Computed values

crystal  symmetry  system  method  average nearest-neighbor outward relaxation at the defect site [Å]  maximum atomic displacement in the host lattice [Å]
triclinic HfZr<sub>2</sub>NbTe<sub>8</sub>  P-1, triclinic  neutral tellurium monovacancy (site 2 of 4), calculated in a cell of 24 atoms  r2SCAN+D3(BJ)  0.405  0.561